DFT results

compound	system	theory	remark	shortest bond length between an H atom of the adsorbate and an Zr atom of the surface [angstrom]	shortest bond length between an Si atom of the adsorbate and an O atom of the surface [angstrom]	maximum adsorption-induced Si–H bond length change [angstrom]
SiH$_4$ on the hydroxylated ($\bar{1}$11) facet of monoclinic-phase ZrO$_2$ bearing 4.5 bridging OH nm⁻²	not dissociated, surface concentration 0.75E14 cm-2	r²SCAN+rVV10	a bond of the surface opens	2.04	1.81	0.224